Simulation summary

Crystal	Space group	experimental value	Method	Remark	Bulk modulus B [GPa]
MoWIn₂O₈	P1̄, no. 2	-	SevenNet-0 (machine-learned potential)	-	161
Y5SiSe5	C2/m	-	SevenNet-l3i5 (machine-learned potential)	-	61
Pb₇S₂Se₂Te₃	P1̄, no. 2	-	PBEsol	doubtful: it relaxed to a cell whose proportions differ from the given one's by over 8%	50
FeCoNi₅Pt	Immm, no. 71	-	r2SCAN	-	215
RbAg₂AuSe₂	C2/m, no. 12	-	PBEsol	-	14
Mg₂Cd₂S₃Te	P3m1, no. 156	-	PET-OMat-S (machine-learned potential)	-	46
TaNb4Ga3	I4/mcm	-	PET-OMAD-S (machine-learned potential)	-	163
PtPd2Au	C2/m	-	PBEsol	doubtful: it relaxed to a cell whose proportions differ from the given one's by over 8%	217
VGe2O6	C2/c	-	PBEsol	-	93
BaPd₂Au	R3̄m, no. 166	-	PET-OMat-S (machine-learned potential)	-	50
hexagonal WSi₂	P6₂22, no. 180	WSi2 (I4/mmm): bulk modulus = 222 GPa	PBEsol	-	235
CaLa4Ag5	P4/mmm	-	PET-MAD-S 1.6 (machine-learned potential)	-	47
NaLi₂LaP₂	P3̄m1, no. 164	-	PBEsol	-	53
Ag₂PdCoF₆	P1̄, no. 2	-	r2SCAN	-	62
CuNi₅In₂	Amm2, no. 38	-	SevenNet-l3i5 (machine-learned potential)	-	140
Sr₈AsP₅	I4̄, no. 82	-	PBEsol	-	43
Ti₄CuNi	P4/mmm, no. 123	-	EAM (force field)	doubtful: it relaxed to a cell whose proportions differ from the given one's by over 8%	114
MnPt3Cu	Cmcm	-	SevenNet-l3i5 (machine-learned potential)	not the ground state	215
PtNi₃Cu₂Al₄	P3m1, no. 156	-	PBEsol	-	150
HfPd2Au	P4/mmm	-	PBEsol	-	183
Hf₃Ti₅Si₈	Pm, no. 6	-	PET-OMat-S (machine-learned potential)	-	147
Ga₈Te₅Se₂S	Pm, no. 6	-	PET-OMAD-S+D3(BJ) (machine-learned potential)	-	35
Pd₄Ni₄Pt	I4/mmm, no. 139	-	PBEsol	-	217
Ca₄Ag₂ZnGa	R3̄m, no. 166	-	MACE-MPA-0 (machine-learned potential)	-	33